Compound & Case & Method & Remark & Reaction energy of ligand uptake [eV] \\
\hline
bare amorphous HfO2 & reaction Hf* + CF3COOH(g) → Hf(CF3COO)* + H* (on O) at a top Hf atom (originally bonded to 5 O), 1.19 nm² cell & rev-vdW-DF2//r2SCAN+rVV10 & not checked against measurements; one patch of a glass that a learned potential made & -2.60 \\